free-standing GeO<sub>2</sub>(001) thin film (rutile, P42/mnm, 10 cation layers), 2×2 cell, with 8 H2O taken up on each face per 78 Å² cell | r²SCAN+rVV10 (remark: this method missed its lab check) | surface energy per unit area (mean of both faces, relative to the crystal and free H2O at 0 K): -0.4 J/m2 | ΔE per adsorbed H<sub>2</sub>O with respect to the clean film (negative when adsorption is favored): -1.813 eV